Calculated properties

crystal & symmetry & case & method & remark & result \\
\hline
gaseous MoSF⁺ & - & triplet, cation of: fluorosulfidomolybdenum & ωB97X-D3(BJ) & - & E$_{ZPE}$ 0.095 eV \\
the reaction cyclo[C(CHCH)CCCHCHCH]* → cyclo[C(CHC)CCCHCHCH]* + H* on Mo(321) & - & - & harmonic transition-state theory on optB88-vdW//rev-vdW-DF2 & the same calculation in rev-vdW-DF2 missed its lab check on barriers & base-10 logarithm of the forward reaction rate constant in s⁻¹ at 200 °C 9.6; base-10 logarithm of the forward reaction rate constant in s⁻¹ at 300 °C 10.3; base-10 logarithm of the forward reaction rate constant in s⁻¹ at 400 °C 10.8; log10 of the reverse reaction rate per site in s⁻¹ at unit coverages and 300 °C 4.8 \\
amorphous In-Ga-O with In:Ga = 3:1 & - & O atom (bonded to 4 In at 2.09 to 2.48 Å), defect-free, melt-quenched sample 4 & DFT-r2SCAN & such values missed their lab check; a learned potential made the glass & NQCC C_Q for ¹⁷O 3.45 MHz; asymmetry parameter of the nuclear quadrupole interaction 0.71 \\
N on O's site in amorphous In-Ga-Zn oxide (In:Ga:Zn = 2:3:1) & - & - & DD-PBE0 & a learned potential made the glass; not checked against measurements, and a related check on crystals missed & site-to-site standard deviation of the +1/-1 thermodynamic transition level 0.26 eV; standard deviation σ of the site-resolved (+1/-1) charge-state transition levels referenced to the valence-band maximum 0.24 eV \\
single Sc atom adsorbed on a suspended 2H-WS$_2$ monolayer & - & - & dielectric-dependent range-separated hybrid r2SCAN & a charge is only barely stable; such values missed their lab check & E(0/−) - E$_{VBM}$ 2.86 eV; E$_{CBM}$ - E(0/−) 0.07 eV; ε(0/-1) vs. vacuum -3.57 eV \\
the aqueous oxidation of the Ge-Si bond of Ge(SiH3)(OH)2-SiH3 (a cluster model of SiGe) by H2O2 & - & 6 further explicit waters, etchant at 1 mol/L, multistep oxidation & LC-ωPBE-D3(BJ)/SMD//B3LYP-D4 & this method missed its lab check & ΔG of the reactant complex vs. separated reactants (25 °C) 16.8 kJ/mol; ΔG$_{TS1}$ vs. isolated reactants (Si–O bond making plus 3 H transfers, T = 25 °C) 83.5 kJ/mol; G(INT1) − G(separated reactants) at 25 °C with the bond intact 64.4 kJ/mol; G$_{rel}$ of Int2 (bond cleaved without replacement, T = 25 °C, isolated reactants as zero) 58.6 kJ/mol; Gibbs energy of the third transition state relative to the separated reactants (Ge-O forms, O-O breaks and 2 H transfers, 25 °C) 113.0 kJ/mol; Gibbs energy ΔG of the post-reactive complex relative to the reactants at infinite separation (25 °C) -433.5 kJ/mol \\
gaseous Ta(CF3)Cl4 & - & name: tetrachloro(trifluoromethyl)tantalum & ωB97X-D3(BJ) & - & largest angle subtended at Ta by two Cl atoms 164 degrees \\
slab model of the antipolar orthorhombic Pbca Hf$_{0.5}$Zr$_{0.5}$O$_2$ (010) surface (free-standing, 5 cation layers) & - & 10.0 x 5.2 x 5.1 Å reference cell for hkl, interleaved Hf and Zr planes, uncovered surfaces & r2SCAN+rVV10 & not checked against measurements & average bond length of 2-fold coordinated O at the surface with the lower vacuum level 1.98 Å; average Bader charge of O bonded to 2 cations at the surface with the lower vacuum level -1.23 e; average bond length of 3-fold coordinated O at the surface with the lower vacuum level 2.14 Å; average Bader charge of O bonded to 3 cations at the surface with the lower vacuum level -1.34 e \\
alpha-antimony telluride & - & molybdenum replacing antimony (Mo$_{Sb}$), Δμ$_i$ = 0 for all elements, relative to the elemental phases & rev-vdW-DF2 with HSE06 band edges & an unsure finite-size correction; not checked against measurements & formation energy for E$_F$ in the middle of the band gap 1.00 eV; stable charge state q at midgap E$_F$ 0.00 e \\
amorphous SiBCN with 8% H (modelled as Si28B24N54C8H10) & - & reaction Si-N + H2O → Si-OH + H-N of one molecule with one Si-N bond, at one 1.72 Å bond picked as typical, with the attacked Si bonded to 3 N and 1 C, and the leaving N to 1 B and 2 Si at angles of 108° and 117° to the bond & transition-state theory on r2SCAN+rVV10 & not checked against measurements; the glass is a bond-switching model; other bonds change too; this glass's gap and easiest reactions may be those of defects; may be several orders of magnitude too high; the attacked bond doesn't fully break; no tunnelling or back reaction & log₁₀ of the pseudo-first-order rate constant per bond in s⁻¹, in equilibrium with gas at 1 bar and 25 °C -49.3 \\
gas-phase reaction Al(CH3)3 → Al(CH2)(CH3) + CH4 & - & - & ωB97M-V//PBE0-D3(BJ) in PySCF & not checked against measurements & molar reaction enthalpy at 298 K 261.8 kJ/mol \\
cubic silicon (Si) & Fd$\bar{3}$m & iron interstitial at the 90° Shockley partial, Burgers vector 1/6⟨112⟩, line along ⟨110⟩, glide plane (111), core structure: glide set, with the double-period reconstruction, one defect per 15.4 Å of line & HSE06 on r2SCAN geometries & the same calculation in r2SCAN missed its lab check & binding energy to the dislocation (positive = attractive) at a Fermi level 0.09 eV above the VBM 0.16 eV; binding energy to the dislocation (positive = attractive) at a Fermi level 0.97 eV above the VBM 0.18 eV \\